The recoil ejection of MoO6S from the surface of monolayer of MoS2, then modified (added O: 5.7 per nm²) (T = 0 K, supercell area 1.40 nm², one trajectory following a 2.389 eV outward normal recoil of the whole MoO6S species, with its Mo atom 2.66 Å deeper than the topmost atom and 1 Mo–O bond to the surface) was studied in r²SCAN molecular dynamics (remark: may be off, as the trajectory didn't conserve energy well), where its rise of the MoO6S (at 38.04 fs) equals 0.510 Å, its rise of the MoO6S (at 92.04 fs) equals 1.02 Å and its rise of the MoO6S (at 170.04 fs) equals 1.52 Å.